Simulation summary

oxygen-vacancy–hydrogen complex near the interface of an amorphous Al2O3 film on amorphous SiO2, 1.7 angstroms inside the SiO2 (amorphous) from interface 1 | HISS (remark: one site in one model; shallow levels aren't counted; the passivant doesn't stay bonded at the defect) | equilibrium charge state for EF = E_VBM of a-Al2O3 3 e | defect charge state with the Fermi level at the conduction band edge of amorphous Al2O3 -1 e